First-principles data

| compound | space group | method | min. Li–1NN distance [angstrom] | distance from Li to its farthest first-shell neighbor [angstrom] |
|---|---|---|---|---|
| LiSbS2 | C2/c | PBEsol | 2.669 | 2.730 |
| monoclinic lithium carbonate | - | PBE | 1.907 | 2.037 |
| Li2NiTiS4 | P2/m | PBEsol | 2.485 | 2.971 |
| NaLiPd6 | C2/m | r2SCAN | 2.679 | 2.792 |
| NaLiC2 | C2/c | PBE | 2.207 | 2.402 |
| Li2ScTaS4 | P2/m | PBE | 2.571 | 2.646 |